Crystal; Symmetry; Functional; Result
Mg3Ag2Ga2; Immm; r²SCAN; "field gradient Vzz (Ag) 4.57 ×10²¹ V/m²; field gradient's asymmetry (Ag) 0.80; field gradient Vzz (Ga) 7.90 ×10²¹ V/m²; field gradient's asymmetry (Ga) 0.04; quadrupole coupling size (Ga) 32.7 MHz; highest NQR line (Ga) 16.3 MHz"
K2Tl3Br5; C2/m, #12; r2SCAN+rVV10; "field gradient Vzz (K) -0.178 ×10²¹ V/m²; field gradient's asymmetry (K) 0.68; quadrupole coupling size (K) 0.260 MHz; highest NQR line (K) 0.140 MHz"